Simulation summary

Within optB86b-vdW on r²SCAN geometries, a substitutional Al impurity at the Hf site in HfC (hafnium(IV) carbide) in Fm$\bar{3}$m, cubic (remark: not checked against measurements) is found to have a solution energy (against bulk Al and bulk Hf) of 3.96 eV.